Calculated properties

MoNb3(211) [Pm-3n]
functional: r²SCAN
surface energy γ: 2.4 J m⁻²

Zn2Y [Fd-3m]
functional: r²SCAN+rVV10
Wulff shape elongation: 1
flatness of the equilibrium crystal habit: 1
area-weighted mean surface energy from the Wulff construction: 1.435 J m⁻²
formation energy E_f of 5 nm NPs: -0.181 eV/atom
equilibrium morphology sphericity: 0.98

Ti8MgCa3F40(010) [Cm]
functional: r²SCAN
remark: perhaps lowered by a distortion
surface energy γ: 0.3 J m⁻²

Cd3RuTm4 [P4/mmm], neutral vacancy on the Tm sublattice, thulium chemical potential at its upper limit
functional: r²SCAN
formation energy: 1.7 eV